According to r2SCAN meta-GGA, a Zn atom (bonded to 5 O; 2.88 Å from the defect) at an O vacancy (charge +2; the missing O was bonded to 4 Zn; nearest metals Zn at 2.5 Å, Zn at 2.6 Å, Zn at 2.6 Å, Zn at 2.9 Å and Zn at 3.0 Å) in amorphous In-Ga-Zn oxide (In:Ga:Zn = 5:1:6) (remark: such values missed their lab check; a learned potential made the glass) has a ⁶⁷Zn NMR quadrupolar coupling parameter C_Q of 23.8 MHz and a ηQ of 0.69. According to optB88-vdW//rev-vdW-DF2, the step Al(CH3)3* → Al(CH3)2* + CH3* on the (001) surface of η2-CuAl (b < c < a) with Al/Cu termination (remark: the same calculation in rev-vdW-DF2 missed its lab check) has an activation energy from the adsorbed reactant of 0.03 eV and an apparent activation barrier, referenced to the gas-phase reactant of -1.23 eV. At the HSE06//r2SCAN+rVV10 level, the reaction 1/2 O2(g) → O(surface) on diamond(100)-(2×1), with one H on each dimer atom, after adsorbing 15.8 O per nm² (1.01 nm² cell) (remark: r2SCAN+rVV10 missed its lab check on metals) shows an integral reaction energy at this coverage, averaged from zero coverage of -1.59 eV and an avg. reaction energy, initial coverage 7.9 nm⁻², final coverage as stated of -1.40 eV. According to PBEsol at r2SCAN's lattice, a boron-on-gallium substitution neighboring beryllium in an interstitial position in wurtzite gallium mononitride (charge +2, Cs symmetry, local vibrational mode: the 3rd highest of 13) has a harmonic frequency ω of 828 cm⁻¹. At the HSE06 on r2SCAN geometries level, an O atom (bonded to 3 In and 1 Zn; 2.62 Å from the defect) at an O vacancy holding two H (charge +2; as one H on metal and a hydroxyl; the missing O was bonded to 4 In; nearest metals In at 1.9 Å, In at 2.0 Å, In at 2.4 Å, In at 2.6 Å and In at 3.3 Å) in amorphous oxide of In and Zn in the atomic ratio 2:1 (remark: such values missed their lab check; a learned potential made the glass; includes a lasting rearrangement of the glass) shows a NQCC C_Q for ¹⁷O of 5.26 MHz. At the rev-vdW-DF2 level, the elementary step CH3CH2I* → CH2CH2I* + H* on Ir(111) precovered with 1.9 cyclopentadienyl groups per nm² (lateral cell area: 1.61 nm²) (remark: this method missed its lab check on clean surfaces' barriers; the layer has a lower arrangement that the search missed; the clean surface's cell may differ in width; further bonds break past the saddle) shows a ΔETS relative to the clean surface (gas-phase reference for both) of 0.29 eV. At the rev-vdW-DF2//r2SCAN+rVV10 level, the reaction Ge-H* + AlMe3 → Ge-AlMe2* + CH4 (ligand exchange on a hydrogen-ended surface) on H-capped Ge(111) surface, one H per top-layer Ge atom (lateral cell area of 1.25 nm²) (remark: not checked against measurements) shows an adsorption energy before reaction (negative if bound) of -0.44 eV, a reaction energy ΔE, separated reactants → separated products of -0.94 eV, a product-complex energy relative to the separated reactants (products adsorbed, not yet desorbed) of -1.08 eV and an E_des of the gaseous product of 0.15 eV. At the HSE06 on r2SCAN+rVV10 geometries level, Hf0.5Zr0.5O2:Sn (6.25 cat%) in the monoclinic P21/c phase (Hf15Zr15Sn2O64 SQS supercell, one configuration, matched to the polar phase's (111) plane at +2% biaxial strain, own lowest-energy orientation) (remark: not checked against measurements) shows a calculated band gap (counting any defect levels) of 5.49 eV.